DFT results

Compound	System	Theory	Remark	Most stable charge state from VBM to CBM of ML MoS<sub>2</sub> [e]
O vacancy near the interface of amorphous Al<sub>2</sub>O<sub>3</sub> on monolayer MoS<sub>2</sub>	3-coordinated site (all Al) in amorphous Al<sub>2</sub>O<sub>3</sub>, 4.8 Å away from interface 2	r2SCAN+rVV10	one site in one model; shallow levels aren't counted; a lower structure may be missing	2